crystal; space group; case; functional; result
YScInN3; P3m1; -1% biaxial strain in the (0001) plane; r²SCAN; cell volume per atom 12.7 Å^3/atom
orthorhombic MgZnSi2O6; I222; -; PBEsol; conduction-band effective mass 0.49 mₑ